crystal & symmetry & case & method & remark & result \\
\hline
MFM capacitor at V = 0 (film: Pca21 HfO$_2$ (001), both electrodes: WN (0001) with N termination) & - & monodomain ferroelectric 8 cation layers thick, NiAs-phase WN strained to be commensurate with it, sharp interfaces, zero of polarization at cubic fluorite & RPBE on r²SCAN+rVV10 geometries & the same calculation in r2SCAN+rVV10 missed its lab check; the electrode is strained by up to 6.7%; an electrode reconstructed; includes any change in the interface's bonding & change in the electron barrier on polarization switching (pointing away from the electrode minus toward it) -2.41 eV \\
non-crystalline In–Ga–Zn oxide with [In]:[Ga]:[Zn] = 1:1:2 & - & Zn atom (bonded to 4 O; 3.69 Å from the defect) at interstitial H (charge -1; as a hydroxyl; nearest metals Zn at 2.3 Å, Zn at 2.4 Å, In at 2.5 Å, Zn at 2.8 Å and Zn at 3.1 Å) & HSE06 on r²SCAN geometries & such values missed their lab check; a learned potential made the glass; metals trap two of the electrons, and in HSE06 such forms are almost never as stable as charge +1 & quadrupole coupling C_Q of ⁶⁷Zn 13.9 MHz \\
pre-reaction complex of the gas-phase protolysis TiBr$_4$ + HN(CH$_3$)$_2$ → Ti(N(CH$_3$)$_2$)Br$_3$ + HBr & - & multiplicity: singlet & ωB97X-D3(BJ) & - & H-Br distance (bond that the reaction forms) 2.99 Å; H-Br Mayer bond order (bond that the reaction forms) 0.00 \\
electron-induced loss of a singly charged oxygen cation from gas-phase SeOF$_2$ leaving neutral SeF$_2$ and 2 free electrons & - & - & CCSD(T)//ωB97X-D3(BJ) & not checked against measurements & thermochemical threshold energy at 0 K 18.04 eV \\
4H-SiC & P6$_3$mc & point defect $\mathrm{Cr_{Si}}$, 4H polytype, charge 0, spin 1, on the quasi-cubic site of Si, about C3v symmetry, nucleus: Si with 4 C at 1.88 to 1.90 Å, 3.12 Å from the atom with the most spin, mean of 3 alike & r²SCAN on HSE06 geometries & - & net spin on the atom (in its Voronoi cell) 0.010 electrons \\
W native oxide, modeled as a-WO$_3$ with 4.1 OH/nm² & - & reaction Mo(NtBu)2(NMe2)2 → Mo(NtBu)2(NMe2)* + NMe2* (Mo(NtBu)2(NMe2)2 = bis(tert-butylimido)bis(dimethylamido)molybdenum), 1.46 nm² supercell & optB88-vdW//r²SCAN+rVV10 & not checked against measurements; one patch of a glass that a learned potential made & reaction energy (from the separated reactants to the adsorbed products) -1.64 eV \\
aqueous-phase deprotonation step [HfCl$_3$(OH)(H$_2$O)$_2$] → [HfCl$_3$(OH)$_2$(H$_2$O)]⁻ + H⁺ & - & - & DLPNO-CCSD(T)/CBS//B3LYP-D4 plus ωB97M-V/SMD solvation with no outer waters and a literature proton hydration energy & the same calculation in ωB97M-V/SMD missed its lab check; the method's mean absolute error on like measurements is 4.4 log units & pKa at 25 °C 1.9 \\
an interstitial H2 molecule in amorphous In-Zn oxide (In:Zn = 1:2) & - & mean over sites beside voids & HSE06 (relaxed in HSE06) & a learned potential made the glass; not checked against measurements & lowest single-hop barrier (charge 0, from H2 to one H on metal and a hydroxyl) 0.40 eV; lowest single-hop barrier (charge 0, H2 moves to another place) 1.12 eV \\
CH$_3$C(CH$_2$)OH adsorbed on the Cu(111) surface & - & - & r²SCAN+rVV10//rev-vdW-DF2 & the same calculation in rev-vdW-DF2 missed its lab check & adsorption energy (negative if bound) -0.83 eV; formation energy (against CH4(g), H2O(g) and H2(g)) 2.90 eV \\
GaAs & - & point defect $\mathrm{Ba_{Ga}}$, off-centre Ba configuration with q = -1, phonon–electron scattering omitted & PBEsol (partly with r²SCAN force constants) + T-matrix and Boltzmann transport & the same calculation in r2SCAN missed its lab check on dopants that give free carriers; the defect's scattering is probably a little low; from a small supercell, whose images affect the defect strongly; rough, as an atom is too loosely held to be harmonic & lattice thermal conductivity at 300 K (1e17 defects/cm³) 35.7 W/(m K); lattice thermal conductivity at 300 K (1e18 defects/cm³) 34.2 W/(m K); lattice thermal conductivity at 300 K (1e19 defects/cm³) 26.1 W/(m K); lattice thermal conductivity at 300 K (1e20 defects/cm³) 11.5 W/(m K); lattice thermal conductivity at 300 K (1e21 defects/cm³) 2.98 W/(m K) \\
PtAl2 & Fm-3m & F migration by the interstitial mechanism & RPBE on rescaled r²SCAN geometries & not checked against measurements; a lower, broken-up form of the interstitial isn't counted; one hop wasn't confirmed by a DFT saddle, so a barrier may be higher; in at least one functional the barrier is too small to resolve & migration barrier for diffusion in three dimensions (without zero-point energy) 0.13 eV; migration barrier for diffusion in three dimensions (with zero-point energy from r2SCAN) 0.10 eV \\
gas-phase reaction MoOCl4 + HOSiH2OSiH2OH → MoO(OSiH2OSiH2OH)Cl3 + HCl & - & second reactant: a molecular model of a pair of neighbouring silanols; surface modeled: silica & ωB97M-V//ωB97X-D3(BJ) & - & Eckart tunneling factor at the highest transition state (100 °C) 0.67; Eckart tunneling factor at the highest transition state (200 °C) 0.70; Eckart tunneling factor at the highest transition state (300 °C) 0.72; Eckart tunneling factor at the highest transition state (400 °C) 0.74 \\